Computed values

Crystal & Space group & Case & observed & Functional & Remark & Surface energy σ [J/m^2] \\
\hline
TiMn6O8 & Fm-3m, cubic & (311) surface & - & r²SCAN & may be polar & 1.12 \\
WB2 & Pmmn, orthorhombic & (001) surface & - & r²SCAN & - & 3.18 \\
SnZn2SiP4 & I-4, tetragonal & (121) surface & - & r²SCAN & - & 0.94 \\
Tc3Co & Pmmn & (201) surface & - & r²SCAN & - & 2.85 \\
Sn9Cd11Li18SbHS39 & P1, triclinic & (-111) surface & - & r²SCAN & - & 0.27 \\
InPb5Cs6Br18 & P-1, triclinic & (11-1) surface & - & r²SCAN & perhaps lowered by a distortion & 0.15 \\
rock-salt TaC & - & (100) surface & TaC (phase not stated): mean surface energy = 1.29 J/m² (1373 K) & LDA & - & 1.98 \\
B8SbAs5P2 & Pm, monoclinic & (023) surface & - & r²SCAN & - & 1.32 \\
Cd2HgRb2Te4 & I222, orthorhombic & (123) surface & - & r2SCAN+rVV10 & - & 0.30 \\
FeBe2Y2Si2O10 & P2_1/c, monoclinic & (102) surface & - & r²SCAN & - & 1.40 \\
Sc2Ba3Te2O12 & P-4m2, tetragonal & (110) surface & - & r²SCAN & may be polar & 1.21 \\
TiRb4O4 & C2/c, monoclinic & (110) surface & - & r²SCAN & perhaps lowered by a distortion & 0.36 \\
Pd2RhCa3Sr3 & P-62m, hexagonal & (21-30) surface & - & r²SCAN & - & 0.56 \\
Pt3Ni5 & R-3m, rhombohedral & (01-12) surface & - & r²SCAN & - & 2.24 \\
PdNiTi & P4/nmm, tetragonal & (110) surface, no spin & - & r²SCAN & - & 1.76 \\
Cs4Au3 & R-3m & (01-18) surface & - & r2SCAN+rVV10 & - & 0.16 \\